The reaction B-N + H2O → B-OH + H-N of one molecule with one B-N bond in amorphous SiBCN containing 8 atomic percent hydrogen (modeled as Si28B24N54C8H10) (at one 1.44 Å bond picked for a low product, with the attacked B bonded to 2 N and 1 C, and the leaving N to 1 H and 2 B at angles of 104° and 114° to the bond, before the molecule comes) was studied in r2SCAN+rVV10 (remark: the glass is a bond-switching model), where its Bader charge of the attacked B equals 2.16 e and its Bader charge of the leaving N equals -2.00 e.

Within LAK on r2SCAN geometries, an In atom (bonded to 6 O; 2.97 Å from the defect) at interstitial H (charge +1; as a hydroxyl; nearest metals Zn at 2.4 Å, Zn at 2.4 Å, In at 2.5 Å, Ga at 2.6 Å and Ga at 2.9 Å) in amorphous InGaZnO4 generated with a cooling rate of 3 K/ps (remark: such values missed their lab check, which had only other elements; a learned potential made the glass; includes a lasting rearrangement of the glass) is found to have a quadrupole coupling C_Q of ¹¹⁵In of -133 MHz.

Within r2SCAN+rVV10 on rescaled rev-vdW-DF2 geometries, the CoSi(100) slab with one Sn atom substituted at the Si site 4.4 Å below its Co/Si-terminated surface (remark: the same calculation in rev-vdW-DF2 missed its lab check on pure metals; the slab may have a lower magnetic state; the clean slab may be magnetic) is found to have a substitution energy (Sn taken from solid α-Sn, Si returned to solid Si) of 2.69 eV.

Within HSE06 on r2SCAN geometries, an O atom (bonded to 1 In and 3 Zn; 2.87 Å from the defect) at an O vacancy (charge +2; the missing O was bonded to 1 In and 3 Zn; nearest metals In at 2.1 Å, Zn at 2.3 Å, Zn at 2.7 Å, Zn at 3.1 Å and Zn at 3.2 Å) in amorphous In-Zn oxide (In:Zn = 1:3) (remark: such values missed their lab check; a learned potential made the glass) is found to have a quadrupole coupling C_Q of ¹⁷O of 4.67 MHz.